Computed values

| crystal | case | theory | remark | Morse-corrected vibrational frequency [cm⁻¹] |
|---|---|---|---|---|
| β-Si3N4(0001) with 6.0 NH2 and 6.0 NH per nm² | band of the N-H stretch of weakly hydrogen-bonded NH bonded to two Si (one mode per cell) at the reacting site before the step N-HfCl3* + NH3 → N-HfCl2(NH2)* + HCl (earlier: HfCl4 binds at N-H and loses Cl as HCl), 1.5 nm² cell | r²SCAN+rVV10 | such values missed their lab check in r2SCAN+rVV10; rough for a hydrogen-bonded group | 3192 |